First-principles data

r2SCAN meta-GGA run on InGa2N3 in Imm2, orthorhombic, 5 GPa finished: volume per atom = 12.4 Å³ per atom
DFT-LDA run on BiSAt in P21/m, monoclinic, +4.5% [100] uniaxial strain finished: volume per atom = 35.2 Å³ per atom
PET-OMAD-S (machine-learned potential) run on HfZr3Au2 in P4mm, tetragonal finished: volume per atom = 20.3 Å³ per atom
rVV10 run on TiMo3S5Te3 in P3m1, trigonal finished: volume per atom = 21.5 Å³ per atom
r²SCAN+D3(BJ)-ATM run on YLuV2O8 in I-4, tetragonal finished: volume per atom = 11.5 Å³ per atom
DFT (PBEsol) run on Ba2ScBiO6 in R-3, rhombohedral, ε_biax = +1% in the (0001) plane finished: volume per atom = 14.7 Å³ per atom
r²SCAN+D3(BJ)-ATM run on ZrVBr6 in P-31m, trigonal finished: volume per atom = 30.5 Å³ per atom
DFT-LDA run on SnGeSi6 in Cm, monoclinic finished: volume per atom = 21.5 Å³ per atom